formula & system & method & remark & E_T,vert(0→-1) − E_V(InP) [eV] & relaxation energy after the vertical transition from charge 0 to -1 [eV] & E_T,vert(-1→0) − E_V(InP) [eV] & relaxation energy after the vertical transition from charge -1 to 0 [eV] & configuration-coordinate difference ΔQ between the 0 and -1 charge states [amu^½ Å] \\
\hline
P vacancy near the Al2O3/In-terminated InP(001) interface & 4.9 Å into the InP from interface 2, the lower cation-terminated (001) face of InP against Al2O3, at a site bonded to 4 In & HSE & one site in one model; a metastable level; this method missed its lab check; includes rebonding & 1.48 & 0.52 & 0.43 & 0.52 & 13.1 \\